First-principles data

Crystal & Space group & Case & Functional & Remark & Result \\
\hline
FeCo$_{6}$Ge & P$\bar{6}$m2 & - & r2SCAN & - & density of electronic states g(E) within roughly 0.4 eV on either side of the Fermi level 0.958 states/eV per atom; spin polarisation near the Fermi level -68.12 %; maximum local spin moment 2.923 μB \\
Zn$_{2}$SbNi$_{3}$O$_{8}$ & R$\bar{3}$m & $\mathrm{Ga_{Zn}}$, 1/4 substitution & PBEsol & not the ground state & density of electronic states g(E) within roughly 0.4 eV on either side of the Fermi level 0.262 states/eV per atom; spin polarisation near the Fermi level 46.70 %; total magnetic moment per cell 11 μB; maximum local spin moment 1.438 μB \\
Ba$_{9}$In$_{4}$N & P$\bar{1}$ & $\mathrm{Vac_{In}}^{×}$, simulation box of 28 atoms & HSE06 & - & density of electronic states g(E) within roughly 0.4 eV on either side of the Fermi level 0.834 states/eV per atom \\
Sc$_{8}$C$_{4}$N & R$\bar{3}$m & $\mathrm{O_{N}}$, 1/4 substitution & PBEsol & doubtful: the average over energy may be far from the value at the Fermi level itself, and can even change the other way & density of electronic states g(E) within roughly 0.4 eV on either side of the Fermi level 0.607 states/eV per atom \\
CaYAuAg & F$\bar{4}$3m & $\mathrm{Cu_{Au}}$, 1/8 substitution & r2SCAN & - & density of electronic states g(E) within roughly 0.4 eV on either side of the Fermi level 0.641 states/eV per atom \\
Ti$_{3}$Mo$_{3}$Al$_{2}$ & R32 & - & HSE06 & - & density of electronic states g(E) within roughly 0.4 eV on either side of the Fermi level 0.673 states/eV per atom \\
CaMo$_{6}$S$_{8}$ & R$\bar{3}$ & $\mathrm{B_{S}}$ (next to 1 Ca and 3 Mo), 1/16 substitution & PBEsol & - & density of electronic states g(E) within roughly 0.4 eV on either side of the Fermi level 0.482 states/eV per atom \\
MgMoPt$_{6}$ & P4/mmm & $\mathrm{In_{Mg}}$, 1/4 substitution & r2SCAN+SOC & - & density of electronic states g(E) within roughly 0.4 eV on either side of the Fermi level 0.654 states/eV per atom \\
ZrNb$_{2}$Al & P4/mmm & - & r2SCAN+SOC & - & density of electronic states g(E) within roughly 0.4 eV on either side of the Fermi level 0.894 states/eV per atom \\
Ge$_6$Mn$_6$Y & P6/mmm & As$_{Ge}$ (site 2 of 3), x_As = 5.56% & r2SCAN & - & density of electronic states g(E) within roughly 0.4 eV on either side of the Fermi level 0.434 states/eV per atom; spin polarisation near the Fermi level -10.04 %; total magnetic moment per cell 39.35 μB; maximum local spin moment 2.541 μB \\
Ba$_{2}$Cu$_{4}$Zn$_{5}$ & C2/m & - & M11-L & - & density of electronic states g(E) within roughly 0.4 eV on either side of the Fermi level 0.447 states/eV per atom \\
Sr$_{2}$Au$_{6}$Ge$_{3}$ & P31m & $\mathrm{Vac_{Au}}^{×}$ (10-fold site), simulation box of 33 atoms & r2SCAN+SOC & - & density of electronic states g(E) within roughly 0.4 eV on either side of the Fermi level 0.393 states/eV per atom \\